Calculated properties

Compound  Case  Method  Remark  Result
dehydrated a-SiO2 surface carrying free OH groups (1.4 per nm²) alongside strained, exposed Si atoms  C atom (in C2H4; bonded to 2 H and C, and to Si of the surface) of reacted C2H4 (inserted into a surface Si-O bond), adsorbate coverage of 0.69 per nm²  r2SCAN ΔSCF on r2SCAN+rVV10 geometries  not checked against measurements; one small patch, and a learned potential made the glass; the surface is metastable, as it has a lower form; other products may be lower  C 1s CLS vs. the C site with 2 H and one C as bonded neighbors in gas-phase C2H4 -0.44 eV; initial-state contribution to the C 1s core-level shift relative to C bonded to 2 H and C in gas-phase C2H4 0.60 eV; ΔBE_final-state(C 1s) vs. C bonded to 2 H and C in C2H4(g) -1.04 eV
clean RuAl(110) surface  C atom (in C2H5S; bonded to 3 H and C) of reacted EtSH (split into C2H5S (on Ru) and H (on Ru)), adsorbate coverage of 1.00 per nm²  PBEsol ΔSCF on r2SCAN+rVV10 geometries  not checked against measurements; other products may be lower  core-level C 1s binding-energy shift (relative to C bonded to 3 H and C in gaseous EtSH, after adding the adsorbate-free surface's work function) -1.36 eV